Simulation summary

| Formula | Space group | Theory | Volume [Å³/atom] |
|---|---|---|---|
| In3Sb2Te | P63/mmc | PBEsol | 28.1 |